r²SCAN with spin-orbit coupling predicts that Ag1 Ga2 I1 S3 (space group Cm) has a r2SCAN spin splitting at the valence band maximum of 13 meV, a r2SCAN-calculated Rashba SOC parameter α of the VB edge of 0.48 eV Å, a r2SCAN share of the spin texture along one axis near the VBM of 100 %, an overall single-axis fraction of the VBM spin texture (r2SCAN) of 100 % and a r2SCAN spin splitting at the conduction band minimum of 1 meV.

r²SCAN with spin-orbit coupling gives Bi1 Na1 Se2 (space group R-3m) a r2SCAN spin splitting at the valence band maximum of 0.000 meV, a r2SCAN-calculated Rashba SOC parameter α of the VB edge of 0.00 eV Å, a r2SCAN spin splitting at the conduction band minimum of 0.000 meV, a r2SCAN Rashba coefficient α_R at the CBM of 0.00 eV Å and a valley splitting Δ_v of the valence band edge at the r²SCAN level of 0.000 meV.